r²SCAN gives V2Li2SeS3 [P3m1] an electron density of states mass of 3.0 m_e, an effective density of conduction states at 300 K of 1.3e+20 per cm³ and a hole mass of 2.3 m_e. r²SCAN with HSE06 band edges gives a manganese-on-calcium substitution (MnCa) in beta-dicalcium silicate [P21/c] (at (0.02, 0.0, 0.3), Wyckoff 4e, for the growth condition that minimizes the defect's E_f) (remark: further charges may be stable) a formation energy with Fermi level at valence band top (charge +1) of -1.23 eV and a formation energy with Fermi level at valence band top (charge 0) of 0.93 eV. r²SCAN with spin–orbit coupling predicts that RuPd7Pt4 [P-3m1] has an orbital moments (spins along c, Ru) of 0.002 μB and an orbital moments (spins along a, Ru) of 0.002 μB. r²SCAN with HSE06 band edges predicts that a nickel-on-lutetium substitution (NiLu) in LuBiB2O6 [R-3] (growth conditions giving the lowest defect formation energy) has a formation energy with Fermi level in mid gap of -0.05 eV. r²SCAN with spin–orbit coupling predicts that Mn4V5Ti [P4/mmm] has an orbital moments (spins along a, Ti) of -0.006 μB. r²SCAN with HSE06 band edges predicts that a tellurium antisite on the tungsten site (TeW) in Ag6W3O20Te4 [C2/c] (Wyckoff site 8f, x = 0.16, y = 0.31, z = 0.34, chemical potentials fixed by the decomposition phases) has a formation energy with Fermi level in mid gap of 0.47 eV. r²SCAN with HSE06 band edges predicts that a hafnium antisite on the strontium site (HfSr) in tetragonal perovskite strontium hafnate (remark: The perfect crystal gains by a distortion that a defect or a carrier set off in another calculation, so it is probably unstable at 0 K, and these numbers are for the undistorted form) has a classical barrier to nonradiative capture (hole capture at charge +1) of 2.88 eV. r²SCAN with spin–orbit coupling predicts that CoNi4Al5 [P4/mmm] has a magnetic anisotropy constant of -0.019 MJ/m³ and a magnetic anisotropy energy of -0.014 meV per magnetic atom. r²SCAN+rVV10 with HSE06 band edges gives TiN(001) on SiO2(111) (α-cristobalite structure) an electron barrier of 3.17 eV. r²SCAN+rVV10 with HSE06 band edges gives hexagonal indium nitride (10-10) on tetragonal bismuth oxybromide (001) (remark: this method missed its lab check) a conduction offset (film less substrate) of 0.44 eV. r²SCAN gives Y2La2Ca [R-3m] a field gradient Vzz (Ca) of -0.42 ×10²¹ V/m², a field gradient's asymmetry (Ca) of 0.00, a quadrupole coupling size (Ca) of 0.411 MHz, a highest NQR line (Ca) of 0.088 MHz, a field gradient Vzz (La) of -4.32 ×10²¹ V/m² and a field gradient's asymmetry (La) of 0.00. r²SCAN+U predicts that Rb3Cu2HgF9 [C2] has a quadrupole coupling size (Hg) of 45.4 MHz and a highest NQR line (Hg) of 26.2 MHz. r²SCAN+rVV10 with HSE06 band edges gives Fm-3m PbTe(110) on F-43m GaP(110) (remark: this method missed its lab check) a valence offset (film less substrate) of 0.11 eV and a conduction offset (film less substrate) of -1.89 eV. r²SCAN with HSE06 band edges predicts that Pb on Bi's site in Bi25GaO39 [P1] (site 1a at 0.25 0.07 0.58, in the growth that favours it most) (remark: further charges may be stable) has a formation energy with Fermi level in mid gap of 0.19 eV. r²SCAN predicts that the 193Ir Mössbauer spectrum of MgZrIr [Pnma] has a quadrupole splitting (Ir) of 2.66 mm/s, a field gradient Vzz (Ir) of 15.3 ×10²¹ V/m² and a field gradient's asymmetry (Ir) of 0.90. r²SCAN predicts that Ca2Te2O7 [Cm] has a switching barrier upper bound of 171 meV/atom, a polar well depth upper bound of 138 meV/atom and a non-polar reference's energy above the crystal of 138 meV/atom. r²SCAN predicts that Ga2Ir2Y [I4/mmm] has a field gradient Vzz (Ir) of 13.6 ×10²¹ V/m², a field gradient's asymmetry (Ir) of 0.00, a quadrupole coupling size (Ir) of 269 MHz and a highest NQR line (Ir) of 134 MHz. r²SCAN+rVV10 with HSE06 band edges predicts that an antimony-on-molybdenum substitution (SbMo) in molybdenite (molybdenum disulphide) [P63/mmc] (growth conditions giving the lowest defect formation energy) (remark: further charges may be stable) has a formation energy with Fermi level at valence band top (charge 0) of 3.58 eV, a formation energy with Fermi level at valence band top (charge -1) of 3.91 eV and a formation energy with Fermi level at valence band top (charge -2) of 5.40 eV. r²SCAN+rVV10 predicts that ZrHg3Se2Cl6 [P-3m1] has a field gradient Vzz (Hg) of -55.3 ×10²¹ V/m², a field gradient's asymmetry (Hg) of 0.09, a quadrupole coupling size (Hg) of 518 MHz and a highest NQR line (Hg) of 259 MHz. r²SCAN predicts that iridium-193 Mössbauer spectra of Ir2ScYGe4 [Immm] has a quadrupole splitting (Ir) of -2.15 mm/s, a field gradient Vzz (Ir) of -13.5 ×10²¹ V/m² and a field gradient's asymmetry (Ir) of 0.46. r²SCAN with HSE06 band edges gives interstitial Sn in HfSnO4 [Cmmm] (in the growth that favours it most) (remark: further charges may be stable) a formation energy with Fermi level in mid gap of 1.93 eV. DD-RSH-CAM gives Nb on In's site in zinc-blende InAs [F-43m] a transition level above valence band (+2/+1) of 0.05 eV, a transition level below conduction band (+2/+1) of 0.42 eV, a transition level above valence band (+1/0) of 0.33 eV and a transition level below conduction band (+1/0) of 0.14 eV. HSE06 with spin–orbit coupling predicts that p-type transport in zinc oxide [P63mc] has a Seebeck coefficient at 900 K (doping 1e+18 per cm³) of 798 μV/K, a Seebeck coefficient at 900 K (doping 1e+20 per cm³) of 403 μV/K and a Seebeck coefficient at 900 K (doping 1e+21 per cm³) of 214 μV/K. r²SCAN gives AuSc2 [Pnma] a width of hyperbolic range of 0.00 eV.